Computed values

SiO2 on Si0.75Ge0.25(001) strained to Si, O atom (bonded to 2 Si at 1.65 Å with an angle of 125°; 2.5 Å from the defect's centre; 1.4 Å into the Si0.75Ge0.25 from the interface) at interstitial H (charge 0; spin moment 1 μB; 0.6 Å into the amorphous SiO2 from the interface) in a stack | r²SCAN ΔSCF on HSE06 geometries (remark: atoms' shifts narrowly missed their lab check; one small model of the interface; the alloy is an ordered stand-in; the mean of any spin-split line; includes a wider rearrangement of the stack) | O 1s chemical shift relative to the same atom in the absence of the defect: 0.30 eV
GeO2 on Ge(001), O atom (bonded to 3 Ge at 1.84 to 2.00 Å; 5.1 Å from the defect's centre; 1.9 Å into the amorphous GeO2 from the interface) at an O vacancy (charge 0; 4.9 Å into the amorphous GeO2 from the interface) in a stack | HSE06 ΔSCF (remark: atoms' shifts narrowly missed their lab check; one small model of the interface; atoms move off their sites; not converged with the cell's size) | O 1s BE shift (reference: mean peak position inside the amorphous GeO₂, defect absent): 0.91 eV
amorphous oxide with a metal composition of In:Ga:Zn = 2:3:1, O atom (neighbours Ga at 1.94 Å (which has 4 O), Zn at 2.05 Å (4 O), In at 2.20 Å (6 O), In at 2.22 Å (5 O); 2.48 Å from the defect) at an O vacancy holding one H (charge -1; as H on metal; the missing O was bonded to 1 In and 2 Ga; nearest metals In at 1.8 Å, Ga at 1.8 Å, Ga at 2.4 Å, Zn at 2.8 Å and In at 2.9 Å) | r²SCAN ΔSCF (remark: not checked against measurements; a learned potential made the glass; metals trap two of the electrons, and in HSE06 such forms are almost never as stable as charge +1; without the cell's charged background, about 0.2 eV higher per unit of positive charge) | core-electron binding energy shift ΔCEBE of O 1s from the O mean in the defect-free film: -0.65 eV
all-amorphous SiO₂-on-InGaZnO₄ stack, O atom (bonded to 1 H at 1.00 Å, 1 Ga at 1.86 Å and 2 Zn at 2.13 to 2.28 Å; bonded to the added H; 6.8 Å into the amorphous InGaZnO4 from the interface) at W on Ga's site with added H (charge +4; 6.8 Å into the amorphous InGaZnO4 from the interface) in a stack | HSE06 ΔSCF (remark: atoms' shifts narrowly missed their lab check; one small model of the interface; includes a wider rearrangement of the stack; an unsure alignment) | O 1s BE shift (reference: mean peak position inside the amorphous InGaZnO₄, defect absent): 2.76 eV
non-crystalline In-Ga oxide of metal composition In:Ga = 1:1, O atom (of a hydroxyl; neighbours Ga at 1.94 Å (which has 4 O), In at 2.28 Å (6 O), In at 2.40 Å (4 O); H at 1.004 Å; 1.0 Å from the defect) at interstitial H (charge -1; as a hydroxyl; nearest metals Ga at 2.3 Å, Ga at 2.6 Å, In at 2.6 Å, Ga at 2.6 Å and In at 2.7 Å) | r²SCAN ΔSCF (remark: a learned potential made the glass; metals trap two of the electrons, and in HSE06 such forms are almost never as stable as charge +1; includes a lasting rearrangement of the glass; without the cell's charged background, about 0.2 eV higher per unit of positive charge) | core-electron binding energy shift ΔCEBE of O 1s from the O mean in the defect-free film: 1.49 eV
amorphous In2O3, O atom (of a hydroxyl; neighbours In at 2.22 Å (which has 6 O), In at 2.25 Å (6 O), In at 2.27 Å (6 O); H at 0.985 Å; 0.98 Å from the defect) at interstitial H (charge +1; as a hydroxyl; nearest metals In at 2.4 Å, In at 2.7 Å, In at 2.8 Å, In at 2.9 Å and In at 3.7 Å) | r²SCAN ΔSCF (remark: a learned potential made the glass; without the cell's charged background, about 0.2 eV higher per unit of positive charge) | core-electron binding energy shift ΔCEBE of O 1s from the O mean in the defect-free film: 1.65 eV
HfO2/SiO2 on Si0.75Ge0.25(001) strained to Si, O atom (bonded to 2 Si at 1.66 Å with an angle of 165°; 3.2 Å from the defect's centre; 2.8 Å into the amorphous SiO2 from the SiO2/HfO2 interface nearest the channel's lower face) at a Si dangling bond (backed by two Ge and one Si) with added F (charge 0; at the Si0.75Ge0.25/SiO2 interface at the channel's lower face) in a stack | PBEsol ΔSCF on HSE06 geometries (remark: atoms' shifts narrowly missed their lab check; one small model of the interface; the alloy is an ordered stand-in) | O 1s chemical shift relative to the same atom in the absence of the defect: -0.05 eV | O 1s ΔBE, initial-state part (with defect minus without, same atom): -0.15 eV | final-state contribution to the O 1s core-level shift relative to the same atom without the defect: 0.10 eV
hydroxylated hexagonal La2O3(0001), with 10.0 OH per nm², surface O atom (bonded to H and 2 La, and to Al of the adsorbate; donating an H bond to O; 0.1 Å above the adsorbate-free surface's top heavy atom) beside the adsorbed product of the step O-AlMe(OiPr)* + H2O → O-Al(OH)(OiPr)* + CH4 (earlier: AlMe2(OiPr) monomer binds at O-H and loses Me as CH4), coverage 0.83 per nm² | r²SCAN ΔSCF on r²SCAN+rVV10 geometries (remark: its lab check passed, but had no case like this; one of several forms of this termination; the surface is metastable, as it has a lower form; the substrate's O line converged slowly; the product may have lower forms; a little less sure, as it converged slowly) | binding energy offset of the oxygen 1s photoemission peak from the substrate's own peak: 3.22 eV | screening component of the substrate-referenced oxygen 1s binding-energy shift: 1.58 eV
amorphous InGaZnO₄ quenched at 270 K/ps, hydroxyl's O at interstitial H (charge +1) | LAK ΔSCF on r²SCAN geometries (remark: a learned potential made the glass; without the cell's charged background, about 0.2 eV higher per unit of positive charge; some sites include a lasting rearrangement of the glass) | average O 1s chemical shift from the mean oxygen binding energy in the defect-free film (36 sites): 1.70 eV | minimum ΔE_B(O 1s) over 36 sites, referenced to the mean for O in the defect-free film: 0.46 eV | ΔBE(O 1s) relative to the O mean in the defect-free film (max of 36 sites): 2.60 eV | relative O 1s binding energy (O mean in the defect-free film set to zero), mean across the 7 sites with 2 In + 1 Zn coordination: 1.53 eV
amorphous SiO₂ surface with OH at an areal density of 4.1 nm⁻², O atom (in C3H7O2V; bonded to C and V; accepting an H bond from O) of the adsorbed product of the step O-H* + O-VO(OiPr)2* → (O)2VO(OiPr)* + iPrOH (earlier: VO(OiPr)3 binds at O-H and loses OiPr as iPrOH), adsorbed at an areal density of 0.69/nm² | HSE06 ΔSCF on r²SCAN+rVV10 geometries (remark: not checked against measurements; one small patch, and a learned potential made the glass; the surface is metastable, as it has a lower form; the product may have lower forms) | core-level O 1s binding-energy shift (relative to O bonded to C and V in gaseous VO(OiPr)3): 1.16 eV
amorphous Ga₂O₃ (a-Ga₂O₃), O atom (of a hydroxyl; neighbours Ga at 1.85 Å (which has 4 O), Ga at 1.93 Å (5 O); H at 1.021 Å; 1.02 Å from the defect) at interstitial H (charge +1; as a hydroxyl; nearest metals Ga at 2.3 Å, Ga at 2.3 Å, Ga at 2.5 Å, Ga at 2.5 Å and Ga at 3.1 Å) | LAK ΔSCF on r²SCAN geometries (remark: a learned potential made the glass; without the cell's charged background, about 0.2 eV higher per unit of positive charge) | core-electron binding energy shift ΔCEBE of O 1s from the O mean in the defect-free film: 0.85 eV
all-amorphous ZrO₂-on-Al₂O₃ stack, O atom (bonded to 3 Al at 1.77 to 1.84 Å; 2.6 Å from the defect's centre; 3.8 Å into the amorphous Al2O3 from the other interface) at an O vacancy (charge +2; 5.2 Å into the amorphous Al2O3 from the interface) in a stack | r²SCAN ΔSCF on HSE06 geometries (remark: atoms' shifts narrowly missed their lab check; one small model of the interface; includes a wider rearrangement of the stack) | O 1s chemical shift relative to the same atom in the absence of the defect: 0.55 eV
amorphous In-Ga oxide (In:Ga = 2:1), O atom (neighbours Ga at 1.84 Å (which has 4 O), Ga at 1.86 Å (5 O), In at 2.05 Å (6 O); 3.53 Å from the defect) at an O vacancy with one H 4.3 Å away (charge -1; as H on metal; the missing O was bonded to 2 In and 1 Ga; the metals nearest to the vacant site are In at 1.8 Å, In at 2.0 Å, In at 2.2 Å, In at 2.3 Å and In at 3.8 Å) | LAK ΔSCF on r²SCAN geometries (remark: not checked against measurements; a learned potential made the glass; it may ionize in a larger cell; metals trap two of the electrons, and in HSE06 such forms are almost never as stable as charge +1; without the cell's charged background, about 0.2 eV higher per unit of positive charge) | core-electron binding energy shift ΔCEBE of O 1s from the O mean in the defect-free film: -0.53 eV
amorphous HfO2 with 6.7 OH per nm², O atom (bonded to S, and to Hf of the surface) of intact adsorbed SOCl2, coverage 0.84 per nm² | r²SCAN ΔSCF on r²SCAN+rVV10 geometries (remark: not checked against measurements; one small patch, and a learned potential made the glass; at best metastable, as a reacted form is lower) | O 1s BE shift (reference: O attached to S in SOCl₂ vapor): -1.63 eV | O 1s CLS in the initial-state approximation, relative to O bonded to S in isolated SOCl₂ molecules: -0.04 eV | core-hole screening part of the O 1s CLS relative to O bonded to S in an isolated SOCl₂ molecule: -1.59 eV
amorphous oxide with a metal composition of In:Ga:Zn = 1:1:2, hydroxyl's O at interstitial H (charge -1; with two electrons trapped on metals) | r²SCAN ΔSCF (remark: a learned potential made the glass; without the cell's charged background, about 0.2 eV higher per unit of positive charge; most sites may ionize in a larger cell; some sites aren't minima in HSE06; most sites include a lasting rearrangement of the glass; most sites are probably less stable than at charge +1) | relative O 1s binding energy (O mean in the defect-free film set to zero), mean across the 12 sites with 1 In + 2 Zn coordination: 0.93 eV | O 1s core-level shift (CLS) averaged over the 4 sites with 3 Zn as bonded neighbours and referenced to the mean O binding energy in the defect-free film: 0.88 eV
all-amorphous HfO₂-on-SiO₂ stack, O atom (bonded to 4 Hf at 2.06 to 2.44 Å; 4.1 Å from the defect's centre; 2.8 Å into the amorphous HfO2 from the interface) at interstitial O (charge -2; 0.3 Å into the amorphous SiO2 from the interface) in a stack | PBEsol ΔSCF on HSE06 geometries (remark: atoms' shifts narrowly missed their lab check; one small model of the interface; includes a wider rearrangement of the stack; atoms move off their sites) | O 1s BE shift (reference: mean peak position inside the amorphous HfO₂, defect absent): -0.40 eV | O 1s initial-state shift with respect to the average binding energy in the interior of the amorphous HfO₂ without the defect: -0.29 eV | O 1s CLS, screening part (ref. mean line inside defect-free a-HfO₂): -0.11 eV
bare (101̄0) face of AlN, O atom (in C5H2F5O2; bonded to H and C, and to Al of the surface; donating an H bond to O) of reacted hexafluoroacetylacetone (enol) (split into C5H2F5O2 (on Al and N) and F (on Al)), adsorbed at an areal density of 1.08/nm² | HSE06 ΔSCF on r²SCAN+rVV10 geometries (remark: not checked against measurements; other products may be lower) | O 1s BE shift vs. O bound to H and C in Hhfac vapor: -1.02 eV
SiO₂ on (11̄00) GaN, O atom (bonded to 1 Si at 1.60 Å and 1 Ga at 1.84 Å with an angle of 124°; 3.5 Å from the defect's centre; 0.7 Å into the amorphous SiO2 from the interface) at an N vacancy with added 2 H (charge 0; spin moment 1 μB; 0.3 Å into the amorphous SiO2 from the interface) in a stack | r²SCAN ΔSCF on HSE06 geometries (remark: atoms' shifts narrowly missed their lab check; one small model of the interface; the mean of any spin-split line; atoms move off their sites; a lower structure may be missing) | O 1s chemical shift relative to the same atom in the absence of the defect: -0.03 eV
amorphous oxide with a metal composition of In:Ga:Zn = 4:1:1, O atom (neighbours Zn at 2.08 Å (which has 5 O), In at 2.10 Å (6 O), In at 2.14 Å (6 O), In at 2.30 Å (6 O)), no defects, quench #5 | LAK ΔSCF on r²SCAN geometries (remark: not checked against measurements; a learned potential made the glass) | core-electron binding energy shift ΔCEBE of O 1s from the O mean in the defect-free film: -0.37 eV
amorphous oxide with a metal composition of In:Ga:Zn = 2:1:1, O atom (neighbours Ga at 1.83 Å (which has 4 O), Zn at 1.94 Å (4 O), In at 2.11 Å (5 O); 3.02 Å from the defect) at an O vacancy (charge +2; the missing O was bonded to 1 In, 2 Ga and 1 Zn; nearest metals Ga at 2.1 Å, Ga at 2.3 Å, In at 2.7 Å, Ga at 3.0 Å and Zn at 3.0 Å) | LAK ΔSCF on r²SCAN geometries (remark: not checked against measurements; a learned potential made the glass; includes a lasting rearrangement of the glass; without the cell's charged background, about 0.2 eV higher per unit of positive charge) | core-electron binding energy shift ΔCEBE of O 1s from the O mean in the defect-free film: 0.34 eV
non-crystalline In-Zn oxide of metal composition In:Zn = 5:1, O atom (neighbours In at 2.10 Å (which has 5 O), In at 2.14 Å (5 O), In at 2.20 Å (5 O), In at 2.55 Å (7 O)), no defects, quench #3 | LAK ΔSCF on r²SCAN geometries (remark: not checked against measurements; a learned potential made the glass) | core-electron binding energy shift ΔCEBE of O 1s from the O mean in the defect-free film: 0.13 eV
hydroxylated monoclinic ZrO₂(1̄11) surface (4.5 bridging OH/nm²), O atom (bonded to C, and to Zr of the surface) of intact adsorbed CoCp(CO)2, adsorbed at an areal density of 0.75/nm² | r²SCAN ΔSCF on r²SCAN+rVV10 geometries (remark: not checked against measurements; less sure, as electrons probably drifted into a level that the hole pulls down) | core-level O 1s binding-energy shift (relative to O bonded to C in gaseous CoCp(CO)2): -0.35 eV | final-state (screening) part of the O 1s shift (relative to O bonded to C in gaseous CoCp(CO)2): -1.14 eV